First-principles data

Task: estimate the r²SCANh result for orthorhombic Ga₄Al₂P₄S₃ [#31].
Answer: computed least direct gap 2.52 eV, computed band gap with spin-orbit coupling 2.42 eV, density 3.36 g/cm³ and energy above competing phases 21 meV/atom

Q: What does DFT-r2SCAN give for tetragonal intermetallic MnCo₃Al₂ [#123]?
A: The shear modulus is 124 GPa and the Young's modulus is 304 GPa.

Q: What does DFT-r2SCAN give for tetragonal yttrium chromium oxide (Y₂CrO₆) [#134]?
A: The volume is 13.5 Å³ per atom.

Task: estimate the r²SCANh result for monoclinic K₃NaNb₄O₈F₈ [#11].
Answer: volume 14.9 Å³ per atom